PBE0-D3(BJ)//ωB97X-D3(BJ) predicts that the gas-phase dissociative electron attachment e⁻ + ZrCl2(OMe) → ZrCl2 + OCH3⁻ (remark: not checked against measurements) has a thermochemical threshold energy at 0 K of 3.70 eV. rev-vdW-DF2 gives the MoSe₂/Ga₂Se₃ heterobilayer with polar α-In₂Se₃-type Ga₂Se₃ (cells: 2×2 on √3×√3, twist: 30°, polar layer: strained to match, dipole toward MoSe₂, fourfold side at the interface) (remark: not checked against measurements) a valence band offset (MoSe2's edge minus the polar layer's) of -0.402 eV and a valence band edge of MoSe2 relative to the vacuum below the polar layer of -6.568 eV. HSE predicts that a P dopant on an O site (PO) in alpha-Al₂O₃ (R3̄c, #167) (total magnetization (μB): 0 for q = +7, 1 for q = +6) (remark: it has rearranged away from the named sites; one charge is never the lowest (negative U); the same atoms are lower as another defect; an unsure charge correction; such energies were too low in their lab check) has a vertical emission energy if radiative (electron capture at charge +7) of 3.07 eV, a vertical photoionization energy (electron release from charge +6) of 6.58 eV, a vertical emission energy if radiative (hole capture at charge +6) of 1.54 eV and a vertical photoionization energy (hole release from charge +7) of 5.04 eV. ωB97M-V//ωB97X-D3(BJ) gives gaseous TiCp(OH) (name: (cyclopentadienyl)(hydroxo)titanium) (remark: the singlet is spin-contaminated, so the true gap is probably about twice this) an electronic energy of the singlet relative to the triplet of 0.29 eV. DD-r²SCAN predicts that a native Si interstitial (Siᵢ) in quartz (SiO₂) (P3₂21, #154) (μ_tot(q = +4) = 0 μB, μ_tot(q = +3) = 1 μB, q = +4 in a metastable atomic configuration) (remark: one charge is never the lowest (negative U); an unsure charge correction; such values missed their lab check) has a vertical emission energy if radiative (electron capture at charge +4) of 4.43 eV and a vertical photoionization energy (hole release from charge +4) of 6.15 eV. ωB97M-V/SMD//B3LYP-D4 predicts that the first transition state in the aqueous cleavage of the Si-O bond of Si(OH)2-O in the ring Si(OH)2O(SiH2O)2 (a cluster model of strained SiO2) by HF (3 further explicit waters, etchant at 1 mol/L, associative path; at this point: Si-F forms and 2 H transfers) has a Si-O Wiberg bond order (bond to the leaving group) of 0.63, an intrinsic atomic orbital charge on the central Si of 1.90 e, an intrinsic atomic orbital charge on the leaving O of -1.03 e and a Si-F Wiberg bond order (forming bond) of 0.24. r²SCAN+rVV10//rev-vdW-DF2 gives the dissociation of adsorbed CH₃N(C)CH₂CH₂NCH₂ into adsorbed CH₃N(C)CH₂CH₂NCH and H on the Al/Ni-terminated NiAl(110) surface (remark: not checked against measurements) a reaction energy (each species adsorbed separately) of -0.16 eV. r²SCAN+rVV10 predicts that the reaction Ru(tmm)(CO)3 → Ru(tmm)(CO)2* + CO (Ru(tmm)(CO)3 = tricarbonyl(trimethylenemethane)ruthenium) at a full inhibitor layer of pyridine (bound by pyridine + H* → C5H6N*; 1.4 per nm²), less one molecule per cell, on amorphous TiO₂ with 4.1×10¹⁴ OH/cm² (1.46 nm² supercell) (remark: an unconfirmed saddle; one patch of a glass that a learned potential made) has a reacting Ru-O distance at the transition state of 2.73 Å and a reacting Ru-C distance at the transition state of 2.68 Å. r²SCAN with semicore states gives a Ga atom (bonded to 5 O at 1.84 to 2.32 Å) in amorphous mixed oxide of indium, gallium and zinc in the atomic proportions 4:2:3 (pristine, quenched model 1) (remark: such values missed their lab check; a learned potential made the glass) a quadrupole coupling C_Q of ⁷¹Ga of -19.2 MHz. ωB97M-V//r²SCAN+rVV10 predicts that the reaction O-H* + Ru(EtCp)2 → O-Ru(EtCp)* + EtCpH (Ru(EtCp)2 = bis(ethylcyclopentadienyl)ruthenium) at a full inhibitor layer of ethanol (bound by EtOH + OH* → C2H5O* + H2O; 5.9 per nm²), less one molecule per cell, on amorphous HfO₂ with 6.7×10¹⁴ OH/cm² (1.19 nm² supercell) (remark: not checked against measurements; an unconfirmed saddle; one patch of a glass that a learned potential made) has a transition-state energy (relative to the separated reactants) of 1.91 eV, an activation barrier (from the adsorbed state) of 2.95 eV and a shift of the transition-state energy by the inhibitor (inhibited less uninhibited surface, each at its best site) of 1.00 eV. r²SCAN+rVV10 gives N₂H₄ adsorbate on Si(111) with a complete Si–CH₃ termination layer (associative (non-dissociative) adsorption at 0.87 nm⁻²) (remark: not checked against measurements) an adsorption energy (negative if bound) of -0.22 eV. LC-ωPBE-D3(BJ)/SMD//B3LYP-D4 gives hydrolytic Si–N scission by the acid H₃O⁺(aq) in a Si(OH)₃-NH₂ cluster representing silicon nitride (1 further explicit water, etchant at 1 mol/L, associative path) (remark: this method missed its lab check; the change with temperature is unreliable; with so few waters the separated reactants lie too high, so the etchant seems too reactive; ωB97M-V's Si-N barriers are far below those from measured etch rates) a log10 of the Eyring rate per bond in s⁻¹ (80 °C, 1 mol/L of etchant) of 7.0 and a log10 of the Eyring rate per bond in s⁻¹ (160 °C, 1 mol/L of etchant) of 8.3. CCSD(T)//PBE0-D3(BJ) gives the gas-phase reaction Al(N(CH3)2)2(CH3O) → AlH(N(CH3)2)2 + HCHO (remark: not checked against measurements) a reaction enthalpy at 298 K of 206.8 kJ/mol. rev-vdW-DF2 with HSE06 band edges predicts that a N dopant on an As site (NAs) in cubic BAs (F4̄3m, #216) (chemical potentials referenced to the elemental phases) (remark: not checked against measurements) has a formation energy with Fermi level in mid gap of 0.93 eV and a most stable charge with Fermi level in mid gap of 0.00 e. GGA-PBEsol gives perovskite (SrHfO₃)_8 containing 2 substitutional Ba at Sr positions (one stress-free quasi-random supercell, space group: P21/m, pseudocubic axes: a ≤ b ≤ c, single domain, temperature: 0 K, strain: fixed) (remark: not checked against measurements) a permittivity between fields of ±1 MV/cm (along b) of 35.4, a polarization induced by 1 MV/cm (along b) of 3.05 μC/cm² and an energy density stored at 1 MV/cm (along b) of 1.53 J/cm³. r²SCAN-D4/SMD//B3LYP-D4 with no outer waters predicts that the displacement of 2 H₂O from [Sn(H₂O)₅]²⁺(aq) by C₆H₄N₃⁻(aq) to form [Sn(C₆H₅N₃)(OH)(H₂O)₂]⁺(aq) (ligand, in any protonation state: benzotriazole) (remark: the same calculation in ωB97M-V/SMD missed its lab check; the method's mean absolute error on like measurements is 8.8 log units) has a log10 of the binding constant at 25 °C of 11.2. LDA predicts that polar orthorhombic (Pca21) ZrO2 with Y on 3.12% of the cation sites, Ga on 3.12% of the cation sites and compensating vacancies on 1.56% of the O sites (stress-free, one quasi-random Zr30YGaO63 cell, uniform polarization reversal with the polar and spacer layers swapping roles) (remark: the same calculation in r2SCAN+rVV10 missed its lab check; real films switch at far lower fields) has an intrinsic coercive field from the path's steepest slope (forward) of 9.8 MV/cm and an intrinsic coercive field from the path's steepest slope (backward) of 7.6 MV/cm. PBE0-D3(BJ)//ωB97X-D3(BJ) predicts that the dipolar dissociation (DD) channel e⁻ + GeCl₃(OAc) → Cl⁻ + [GeCl₂(OAc)]⁺ + e⁻ (gas phase) (remark: not checked against measurements) has a thermochemical threshold energy at 0 K of 7.37 eV. r²SCAN+rVV10 predicts that polar orthorhombic (Pca21) ZrO2 with Ge on 12.5% of the cation sites, with the dopants filling adjacent cation planes in turn, normal to the polar phase's a axis (stress-free, Zr28Ge4O64 cell, uniform polarization reversal with oxygen crossing the cation planes, through Pbcm) has a volume per cation site (at the transition state) of 32.30 Å³ and a calculated band gap (at the transition state) of 3.6 eV. ωB97M-V//ωB97X-D3(BJ) predicts that the gas-phase dissociation SiF2(NMe2)⁺ → SiF(NMe2) + F⁺ (remark: not checked against measurements) has a dissociation energy at 0 K of 14.73 eV. ωB97X-D3(BJ) predicts that the gas-phase ligand exchange Mo(CH2CHCH2)Cp(CO)2 + AlCl3 → MoCpCl(CO)2 + Al(CH2CHCH2)Cl2 has a reaction entropy at 298 K and 1 bar of 47.7 J/(mol K) and a zero-point contribution to the reaction enthalpy of -7.0 kJ/mol. HSE06-D3(BJ)//r²SCAN+rVV10 gives the reaction NH2* + H2O2 → OOH* + NH3 (surface group's replacement) on amorphous Si2N2O with 1.7 NH2, 3.4 OH and 3.4 NH per nm² (1.18 nm² surface cell) (remark: not checked against measurements; one patch of a glass that a learned potential made) an adsorption energy before reaction (negative if bound) of -0.71 eV and a reaction energy (from the separated reactants to the separated products, at the best site found) of -0.50 eV. r²SCAN+rVV10 predicts that one Sr atom on unsupported monolayer h-BN with a four-atom pore (one N and its three neighbours missing) (remark: this method missed its lab check) has a binding energy (at its deepest site, against the free atom, positive if bound) of 9.16 eV, an energy relative to the free atom (at the transition state for passing through) of -9.05 eV, an energy relative to bulk Sr (at its deepest site) of -7.18 eV, an energy relative to bulk Sr (at the transition state for passing through) of -7.07 eV, an energy relative to an adatom on the pristine sheet (at its deepest site) of -8.94 eV and an energy relative to an adatom on the pristine sheet (at the transition state for passing through) of -8.83 eV. PBE0-D3(BJ)//ωB97X-D3(BJ) predicts that the gas-phase DEA pathway of Mo(CO)(NH₃) with Mo(CO)⁻ as the ionic fragment and NH₃ as the neutral fragment (remark: not checked against measurements; a ground state's spin is unsure) has a thermochemical threshold energy at 0 K of 0.42 eV.